DFT results

rVV10 predicts that ordered Hf0.8Zr0.2S0.2Te1.8 (space group Cm) has an atomic volume of 31 Å^3/atom.
SevenNet-0 (machine-learned potential) predicts that In6AlSb7 (space group R3m) (+1.5% uniaxial strain along [1-100]) has a strain-induced change in total energy of 0.932 meV atom⁻¹ and an applied uniaxial stress (σ > 0 for tension) of 0.565 GPa.
LDA predicts that RbIBr6 (space group R-3m) has a theoretical Eg^dir of 0.846 eV.
PBEsol predicts that Ca2Co2N3 (space group C2/m) (at 5 GPa) has a magnetic moment of 0.0 μB/atom.
r2SCAN gives SnPtS2Te2 (space group Imm2) (-1% uniaxial strain along [010]) a DOS within ~0.4 eV of EF of 0.172 states/eV per atom, a strain-induced change in total energy of 0.423 meV atom⁻¹ and an applied uniaxial stress (σ > 0 for tension) of -0.522 GPa.
rev-vdW-DF2 gives LaH2Br (space group R-3m) (on the lattice of LaH2I) an electron effective mass m* of 3.28 m_e.
LDA gives Co7Pd (space group P-6m2) (+1% biaxial strain in the (10-10) plane) a magnetic moment of 1.4 μB/atom.
SOGGA11 gives V2FeCo3 (space group C2) an atomic volume of 12 Å^3/atom.
PBEsol gives hexagonal dilithium peroxide an electron effective mass m* of 0.90 m_e.
PET-OMat-S (machine-learned potential) predicts that Mg2AsN3 (space group Cmc21) has an atomic volume of 12 Å^3/atom.
r2SCAN gives IrNi6Ag (space group P4/mmm) a mass density of 11.37 g/cm^3, a mean distance to the closest neighbouring atom of 2.532 Å, a length of lattice vector a of 3.632 Å, a cell length c of 7.223 Å and a ⟨dNN⟩ (Ag site, 12-fold coordination) of 2.592 Å.
r2SCAN gives Cs2InSb (space group P21/m) (+1% uniaxial strain along [010], other dimensions held) (remark: doubtful) an electron effective mass m* of 1.04 m_e.